Q: What does HSE06 give for the (10-10) surface of Sr6RhSb2 (space group P-62m) (15.0 Å film)?
A: The work function is 2.38 eV.

Q: What does GGA-PBEsol give for a (11-20) slab of SrAl2 (space group P6/mmm) (9.3 Å film)?
A: The mean distance to the nearest neighbour is 2.886 Å, the distance between the film's outermost nuclei is 7.359 Å and the shortest distance between two atoms is 2.619 Å.

Task: estimate the r2SCAN+D3(BJ)-ATM result for C incorporated on the N sublattice (site 5 of 8) in YSc4In3N8 (space group Pm) (1 in 16).
Answer: substitution energy 3.70 eV

Q: What does PET-OMat-S (machine-learned potential) give for a neutral Mo antisite on the Ir site in MoCr4Ir (space group F-43m) (24-atom cell, from the pure elements)?
A: The formation energy is 0.39 eV.

Q: What does r²SCAN give for a (010) slab of Cs4IrO4 (space group C2/m) (10.0 Å film)?
A: The mean distance to the nearest neighbour is 2.335 Å, the distance between the film's outermost nuclei is 9.161 Å and the shortest distance between two atoms is 1.884 Å.

Q: What does r2SCAN+D4 give for the (100) surface of CdZn4S4Se (space group I-4m2) (7.8 Å film)?
A: The ionization potential is 6.10 eV.

Q: What does r²SCAN give for a neutral O interstitial in Ga6PAs2Sb3 (space group P3m1) (48-atom cell, from the pure elements)?
A: The formation energy is -1.39 eV.

Q: What does GGA-PBEsol give for MgV2O5 (space group Cmcm)?
A: The volume is 12.6 Å³ per atom.

Task: estimate the HSE06 result for Sn incorporated on the Al sublattice in MnAl2Si (space group P6_3/mmc) (1 in 16).
Answer: density of states within about 0.4 eV of the Fermi level 0.278 states/eV per atom

Q: What does r²SCAN give for Fe4Pt5Ni (space group P4/mmm)?
A: The density of states within about 0.4 eV of the Fermi level is 0.730 states/eV per atom, the spin polarisation near the Fermi level is -59.25 % and the largest spin moment on one atom is 3.298 μB.

Task: estimate the SevenNet-l3i5 (machine-learned potential) result for a neutral O interstitial defect in Zr5CSb3 (space group P6_3/mcm) (36-atom cell, from the pure elements).
Answer: formation energy -1.62 eV

Task: estimate the rVV10 result for a two-dimensional structure of BiAsSe3 (space group R3m) (1 layer).
Answer: computed band gap 0.70 eV

Task: estimate the AM05 result for a (110) slab of FeRh5Ga4 (space group P4/mmm) (4.2 Å film) (remark: doubtful).
Answer: spin polarisation near the Fermi level -19.32 %

Task: estimate the HSE06 result for the (110) surface of CaC4O4 (space group I41/amd) (9.7 Å film).
Answer: ionization potential 7.89 eV

Task: estimate the PET-MAD-S 1.6 (machine-learned potential) result for Rh6Al6SiGe2 (space group R-3).
Answer: volume 15.1 Å³ per atom

Q: What does HISS give for a two-dimensional structure of SnBiSbTe4 (space group P2/m) (2 layers)?
A: The ionization potential is 5.15 eV.

Task: estimate the DD-RSH-CAM result for K2MoO3S (space group P-1).
Answer: computed widest gap near the Fermi level 5.977 eV and computed gap between filled and empty levels 5.977 eV

Task: estimate the GGA-PBEsol result for a film with its surfaces parallel to the (100) planes of VRh8 (about 8 Å thick ({110} on the underlying cubic axes), with Ir for the outermost Rh).
Answer: density of states within about 0.2 eV of the Fermi level 1.220 states/eV per atom

Q: What does r²SCAN give for La2NSeF (space group C2/m) (remark: doubtful)?
A: The hole mass (harmonic mean over directions) is 1.657 m_e.

Task: estimate the r2SCAN+D3(BJ) result for a (001) slab of TiVGe (space group P4/nmm) (7.0 Å film).
Answer: surface energy 2.37 J/m²

Q: What does HSE06 give for a (10-10) slab of Zr3RhNi2Ga3 (space group P-62m) (17.9 Å film)?
A: The computed band gap is 0.00 eV.

Q: What does r²SCAN give for IrAsTe (space group Pca2_1)?
A: The formation energy is -0.50 eV per atom.

Q: What does GGA-PBEsol give for Y3CoTe (space group P2_1/m) (remark: without LO-TO splitting)?
A: The highest zone-center phonon frequency is 209 cm⁻¹.

Task: estimate the r²SCAN result for a neutral vacancy on the Y sublattice (site 1 of 3) in Y5Sc3As8 (space group R-3m) (32-atom cell).
Answer: mean outward shift of the defect site's first shell of neighbours -0.037 Å and largest shift of a host atom 0.079 Å

Task: estimate the SCAN result for Li12TaBi3O16 (space group R3m) (remark: doubtful: it includes the strain energy of another functional's geometry).
Answer: formation energy -1.93 eV per atom

Q: What does r²SCAN give for Co substituting for Cu (site 1 of 2) in PtNiCu2 (space group I-4m2) (10% Co)?
A: The spin polarisation near the Fermi level is -52.35 %, the net spin moment of the cell is 6.016 μB and the largest spin moment on one atom is 2.090 μB.

Q: What does r²SCAN give for a neutral Ir vacancy in HfIrRhSn (space group I-4m2) (32-atom cell) (remark: doubtful: the average over energy may be far from the value at the Fermi level itself, and can even change the other way)?
A: The density of states within about 0.4 eV of the Fermi level is 0.295 states/eV per atom.

Q: What does HSE06 give for a (10-10) slab of La3RhAg2In3 (space group P-62m) (13.0 Å film)?
A: The work function is 2.67 eV.

Q: What does rVV10 give for LaYO2Te (space group I4mm)?
A: The mean electron effective mass is 4.14 electron masses.

Task: estimate the HISS result for a (11-20) slab of LaAgSeTe (space group R-3m) (4.7 Å film).
Answer: ionization potential 5.68 eV

Task: estimate the optB88-vdW result for a neutral vacancy on the Te sublattice (site 1 of 4) in ordered ZnSe0.5Te0.5 (space group R3m) (48-atom cell).
Answer: computed widest gap near the Fermi level 0.477 eV and computed gap between filled and empty levels 0.477 eV
When undoped ZnSe0.5Te0.5 (alloy, F-43m) is measured, the band gap is 2.12 eV.

Task: estimate the PBE0 result for Mg incorporated on the Mn sublattice in CsMnTe2 (space group P-1) (1 in 8).
Answer: net spin moment of the cell 3 μB and largest spin moment on one atom 4.211 μB